With r²SCAN, we obtain for FeNi2Zn [P4/mmm] a Fe–Ni nearest-neighbor distance of 2.48 Å and a Ni–Zn nearest-neighbor distance of 2.51 Å. With r²SCAN, we obtain for CsCl-type rubidium hydride a Rb–H nearest-neighbor distance of 3.09 Å.